Calculated properties

DFT (r2SCAN) predicts that La2RuCuN [P4/mmm] has a reflectance (450 nm) of 45 %, a reflectance (550 nm) of 58 %, a reflectance (633 nm) of 61 % and a reflectance (650 nm) of 62 %.